First-principles data

compound  space group  case  theory  remark  mh* (harmonic average over directions) [m₀]
HfPtS2Se2  Pm, no. 6  two-dimensional structure, 2-layer stack  optB88-vdW  doubtful: the gap is so narrow that the bands may be inverted  0.338